DFT results

HSE06 on r²SCAN geometries gives an O atom (neighbours Ga at 1.82 Å (which has 3 O), Ga at 1.94 Å (5 O), In at 2.08 Å (6 O); 2.68 Å from the defect) at interstitial H (charge -1; as H on metal; nearest metals Ga at 1.6 Å, Zn at 1.7 Å, In at 3.3 Å, Ga at 3.4 Å and In at 3.4 Å) in a-InGaZnO₄ at a low density of 5.24 g/cm³ (remark: such values missed their lab check; a learned potential made the glass; usually not the lowest form at this charge) a quadrupole coupling C_Q of ¹⁷O of 4.26 MHz and a field-gradient asymmetry η of 0.79.